First-principles data

formula & space group & system & theory & remark & result \\
\hline
MgAl2B6 & P6/mmm & (10-10) surface, 13.6 Å film & PBEsol & doubtful & electron work function 5.1 eV \\
Ga$_6$P$_3$As$_2$Sb & Pmm2, No. 25 & neutral P vacancy (VP) (site 3 of 3), 24-atom supercell, referenced to the pure elements & PBEsol & - & defect formation energy 2.5 eV \\
Pb2SeTe & Pm & Sb substituting for Te (site 3 of 3), 1 in 6 & r2SCAN & - & substitutional energy 1.4 eV \\
MoBr$_4$ (molybdenum tetrabromide) & C2/m, No. 12 & - & HISS & - & maximum local spin moment 0.937 μB \\
Ta-Nb compound TaNb$_2$ & Cmmm, No. 65 & (010) face, 13.9 Å thick layer & r²SCAN+SOC & - & electron work function 4.7 eV \\
ZrIr$_5$P (zirconium iridium phosphide) & P4/mmm, No. 123 & Hf at the Zr position (HfZr), sublattice concentration 1/4 & LDA & - & mean density of states in a window of roughly ±0.4 eV centred on E$_F$ 0.613 states/eV per atom \\
NiO$_2$ (nickel dioxide) & - & isolated sheet & AM05 & - & calculated widest band gap in the vicinity of the Fermi level 1.216 eV; calculated HOMO-LUMO gap 1.216 eV \\
NbV$_3$O$_8$ (niobium vanadium oxide) & Pm, No. 6 & neutral O vacancy (Vac$_{O}$) (site 8 of 8), 24-atom simulation cell & HISS & - & total spin moment m$_s$ of the cell 8 μB; maximum local spin moment 1.524 μB \\
V9MoW & Cm & - & PET-OMat-S (machine-learned potential) & - & E$_f$ 0.0 eV/atom \\
Au-Al compound Au$_2$Al & I4$_1$/amd, No. 141 & (001) face, 11.4 Å thick layer & r2SCAN & - & ⟨d$_{NN}$⟩ 2.653 Å; slab thickness between the outermost nuclei 8.874 Å; minimum interatomic distance 2.644 Å \\
Cu-In compound Cu$_7$In$_6$ & R$\bar{3}$m, No. 166 & (10$\bar{1}$1) face, 8.9 Å thick layer & HSE06 & - & calculated energy band gap 0.0 eV \\
SrCuInSe$_3$ (strontium copper indium selenide) & P2$_1$/m, No. 11 & neutral In vacancy (VIn), 24-atom supercell, referenced to the pure elements & r²SCAN+D3(BJ) & - & defect formation energy 3.5 eV \\
Hf2ZrNi2Si3 & C2/m & Ga substituting for Si (next to 1 Hf, 3 Ni, 1 Si and 4 Zr), 16.7% Ga & r2SCAN & - & mean density of states in a window of roughly ±0.4 eV centred on E$_F$ 0.559 states/eV per atom \\
BaSr3Au4Sn2 & C2 & - & PET-MAD-S 1.6 (machine-learned potential) & - & volume per atom 28 Å3/atom \\
Sc-Fe-Al compound ScFeAl$_2$ & P4/mmm, No. 123 & neutral Al vacancy (VAl), 32-atom simulation cell & r2SCAN & doubtful: it relaxed to a cell whose proportions differ from the given one's by over 8% & mean density of states in a window of roughly ±0.4 eV centred on E$_F$ 0.529 states/eV per atom; spin polarization near the Fermi level 3.00 %; total spin moment m$_s$ of the cell 22.02 μB; maximum local spin moment 2.430 μB \\
MgCdS2 & P-4m2 & (100) surface, 18.3 Å film & PBEsol & - & surface energy σ 0.5 J/m2 \\
HgZnSSe & Cm, No. 8 & - & vdW-DF-C09 & doubtful: the gap is so narrow that the bands may be inverted & reciprocal of the direction-averaged inverse hole effective mass 0.103 m₀ \\
Zr$_3$TiO (zirconium titanium oxide) & Pm$\bar{3}$m, No. 221 & neutral Ti vacancy (VTi), 35-atom simulation cell & r2SCAN & - & average outward displacement of the defect's nearest neighbors 0.061 Å; maximum displacement of a host atom from its unrelaxed position 0.096 Å \\
Mn₂AuN & R3̄m, no. 166 & - & WC & - & mean density of states in a window of roughly ±0.2 eV centred on E$_F$ 0.537 states/eV per atom; mean Fermi velocity ⟨v$_F$⟩ 3.080 10⁵ m/s; spin polarization near the Fermi level -45.52 %; maximum local spin moment 2.310 μB \\
Be-Co-Al compound Be$_4$CoAl & F$\bar{4}$3m, No. 216 & Ni at the Co position (NiCo), sublattice concentration 1/8 & SevenNet-0 (machine-learned potential) & - & substitutional energy 0.2 eV \\
SrInN & P4/nmm & (100) surface, 5.8 Å film & PBEsol & - & electron work function 3.5 eV \\
MgCd$_2$SSe$_2$ & P3m1, No. 156 & - & PET-OMat-S (machine-learned potential) & - & volume per atom 22 Å3/atom \\
Sc-Pt-In compound ScPtIn$_2$ & C2/m, No. 12 & neutral Pt-on-In antisite defect (PtIn) (4-fold site), 32-atom simulation cell & HISS & - & mean density of states in a window of roughly ±0.4 eV centred on E$_F$ 0.414 states/eV per atom \\
Ba$_2$GeTe$_2$F$_2$ & P$\bar{4}$m2, No. 115 & - & CAM-B3LYP+SOC & - & calculated widest band gap in the vicinity of the Fermi level 3.090 eV; calculated HOMO-LUMO gap 3.090 eV \\
MgRuIrGe & F-43m & - & revTPSS & - & mean density of states in a window of roughly ±0.4 eV centred on E$_F$ 0.429 states/eV per atom \\
KZnP (potassium zinc phosphide) & P$\bar{6}$m2, No. 187 & (11$\bar{2}$0) face, 6.0 Å thick layer & HSE06 & - & surface energy σ 0.6 J/m2 \\
D022 vanadium trialuminide & - & W at the Al position (W$_{Al}$) (site 2 of 2), 3.7% W substitution & r2SCAN & - & mean density of states in a window of roughly ±0.4 eV centred on E$_F$ 0.374 states/eV per atom \\
Zr2Ag3 & I4/mmm & (110) surface, 4.7 Å film & HSE03 & - & calculated energy band gap 0.0 eV \\
Ti$_4$C (titanium carbide) & R$\bar{3}$m, No. 166 & (10$\bar{1}$1) face, 7.7 Å thick layer & vdW-DF-cx & doubtful: it includes the strain energy of another functional's geometry & surface energy σ 2.6 J/m2 \\
Ga3NAs2 & C2221 & neutral N vacancy, 24-atom cell, from the pure elements & LDA & doubtful: it includes the strain energy of another functional's geometry & defect formation energy 2.4 eV \\
Ag$_3$Zn$_6$GaB$_2$O$_{12}$ & I222, No. 23 & - & PBEsol & - & volume per atom 11 Å3/atom \\
ilmenite-type lithium niobate & R$\bar{3}$, No. 148 & K at the Nb position (KNb), sublattice concentration 1/8 & TASK & - & total spin moment m$_s$ of the cell 1.998 μB; maximum local spin moment 0.397 μB \\